Crystal & Space group & Theory & States at Fermi level with spin-orbit coupling [per eV per atom] \\
\hline
Ag7BiF12 & R-3 & DFT-r2SCAN & 0.45 \\